Simulation summary

* Al$_{2}$Ga$_{2}$SbAs$_{3}$ (space group Cmm2): GFN1-xTB (tight binding) cell volume per atom 23.9 Å3/atom
* Ti$_{2}$WSe$_{3}$Te$_{3}$, freestanding sheet: PBEsol (remark: doubtful: the cell and its end members may not have kept one structure) mixing enthalpy ΔH$_{mix}$ with respect to TiSeTe and WSeTe in the same 2D structure 54.16 meV atom⁻¹
* ilmenite-type LiTaO$_{3}$ (space group R$\bar{3}$): PBEsol calculated direct band gap 4.444 eV [experiment: LiTaO3 (R3c): smallest direct gap 4.9 eV (298 K)]
* CaPbS$_{2}$(11$\bar{2}$0) (space group R$\bar{3}$m), film thickness 6.1 Å: PBE (remark: doubtful: it includes the strain energy of another functional's geometry) surface energy γ 0.78 J m⁻²